First-principles data

According to r²SCAN+rVV10, a free-standing brookite TiO₂(001) slab with 6 cation layers (Miller indices referred to a 9.2 × 5.4 × 5.1 Å cell, 2 HCl adsorbed per 50 Å² surface cell on each side) (remark: not checked against measurements) has a tensile (+) or compressive (−) surface stress along the cell's 5.44 Å axis of 2.43 N/m, a surface stress perpendicular to the 5.44 Å cell edge (tensile positive) of 1.16 N/m and an unsigned shear surface stress along the cell's 5.44 Å side of 0.86 N/m.